First-principles data

r2SCAN run on As1 Ga3 P2 (#21), neutral Va_P defect (site 2 of 3), supercell of 24 atoms finished: average displacement of first-nearest-neighbor atoms away from the defect site = -0.151 angstrom, max. displacement of host atoms = 0.264 angstrom
r2SCAN+rVV10 run on Cr1 O6 Pd2 (#12) finished: average volume per atom = 11 A^3/atom
r2SCAN run on Au3 In8 Pd2 (1 0 0) (#65), 9.2 Å thin film finished: surface energy σ = 0.6 J/m2
EAM (force field) run on Ta3W3Mo2 (Immm) finished: lowest zone-center optical phonon frequency (negative if imaginary) = 76.04 cm⁻¹
optB86b-vdW run on Co3 Cu1 Pd2 Se8 (#160) finished: electronic density of states near the Fermi level (within about 0.4 eV) = 0.488 states/eV per atom
r2SCAN+rVV10+SOC run on YWN3 (Cmcm), (001) surface, 12.0 Å film finished: computed band gap = 1.8 eV
LDA run on Pb1 Rh2 Sn3 (#42) (remark: doubtful: it includes the strain energy of another functional's geometry) finished: ΔH_mix relative to RhSn2 (I4/mcm) and RhPb2 (I4/mcm) = 13.33 meV/atom
HSE06 run on In4 Sn1 Te5 (#139) finished: electronic density of states near the Fermi level (within about 0.2 eV) = 0.451 states/eV per atom